DFT results

(001) silicon with a SiO2 overlayer, Si dangling bond (backed by three Si, a model of the Pb1 centre) near the interface, 0.6 Å into the Si from interface 2, total charge -1, reaction: Si-H → bare Si + H in a nearby bond; r²SCAN (remark: one path at one site in one model; more than one step, with one saddle converged; only H's modes are counted, with one too many at the saddle; the same calculation in HSE06 missed its lab check); vibrational zero-point term in the forward activation barrier for ¹H: -0.008 eV; zero-point energy of the transition state minus that of the reactant state, with deuterium: -0.005 eV; zero-point correction to the reverse barrier with hydrogen: -0.004 eV; ΔZPE of the reverse barrier with deuterium: -0.003 eV; reaction-energy shift from zero-point motion for ¹H: -0.003 eV; ZPE correction to the reaction energy (D): -0.002 eV